Pd2NiTe2 in Ibam, (010) face, 16.9 Å slab by DFT-r2SCAN -> E_surf 0.19 J/m^2
Rb2OsCl4Br2 in I4/mmm, (100) face, 10.7 Å slab by DFT-PBEsol -> E_surf 0.11 J/m^2
Hf3Rh2PdAl3 in P-62m, (10-10) surface, 18.5 Å film by DFT-HSE06 (remark: doubtful: it includes the strain energy of another functional's geometry) -> E_surf 2.25 J/m^2
Zr6InC in R-3, (11-20) face, 12.8 Å slab by DFT-PBEsol -> E_surf 1.78 J/m^2
Sr3Cu4Al2 in C2/m, (110) face, 8.0 Å slab by DFT-PBEsol -> E_surf 1.00 J/m^2
KO3Br in R3m, (11-20) surface, 11.9 Å film by MS2 (remark: doubtful: it includes the strain energy of another functional's geometry) -> E_surf 0.17 J/m^2
TaCo4Ga3 in I4/mmm, (100) face, 6.1 Å slab by DFT-r2SCAN -> E_surf 1.96 J/m^2
ordered Sr0.5Ca2.5Zn2 in P4/mmm, (110) face, 10.4 Å slab by DFT-HSE06 (remark: doubtful: it includes the strain energy of another functional's geometry) -> E_surf 0.55 J/m^2